crystal, space group, system, functional, remark, result
CsTaAs2O8, #12, -, HSE06 hybrid DFT, -, average distance from As to its 4 nearest neighbors 1.686 Å
MgMnAu14, P4/mmm, "neutral Au vacancy (site 2 of 5), 32-atom cell, from the pure elements", r2SCAN meta-GGA, -, formation enthalpy 0.39 eV
intermetallic Nb11W, #71, "neutral niobium vacancy (V_Nb) (site 5 of 5), 36-atom simulation cell", r2SCAN meta-GGA, doubtful: the result may have an error that comes from the set-up or the analysis, mean radial shift ⟨Δr⟩ of the defect's first neighbours (negative if inward) -0.042 Å
zinc indium aluminum oxide Zn2In3AlO8, #166, "substitutional tin impurity at the indium site (Sn_In), substitution level 1/6", HSE06 hybrid DFT, doubtful: it includes the strain energy of another functional's geometry, substitutional energy 1.30 eV
Ag2ZnSiS4, Pc, "Cu substituting for Zn, 1 in 4", r2SCAN+D3(BJ), doubtful: it includes the strain energy of another functional's geometry, substitutional energy 1.70 eV
intermetallic LaZn4Ga2, #10, -, HSE06 hybrid DFT, -, calculated band gap 0.00 eV
manganese cobalt germanide MnCo2Ge, #123, "substitutional silicon impurity at the germanium site (Si_Ge), dopant: Si, 25%", AM05, -, "near-Fermi-level density of states (DOS, window half-width ≈ 0.4 eV) 0.492 states/eV per atom; near-E_F spin polarization 41.51 %; net magnetic moment of the simulation cell (spin only) 19.96 μB; maximum spin magnetic moment on a single atom 2.951 μB"
zinc titanium niobium oxide ZnTiNb2O8, #3, "substitutional aluminum impurity at the zinc site (Al_Zn), substitution level 1/4", r2SCAN meta-GGA, -, substitutional energy -2.79 eV